Computed values

Crystal, Case, Functional, Remark, C_Q (e²qQ/h) of ¹⁷O [MHz]
low-density amorphous InGaZnO4 (5.53 g/cm³), "O atom (bonded to 2 Ga and 1 Zn; 2.72 Å from the defect) at an O vacancy (charge +2; the missing O was bonded to 1 In, 2 Ga and 1 Zn; nearest metals Ga at 2.1 Å, Ga at 2.2 Å, In at 2.5 Å, Zn at 2.8 Å and Ga at 3.7 Å)", HSE06 on r2SCAN geometries, such values missed their lab check; a learned potential made the glass, 5.27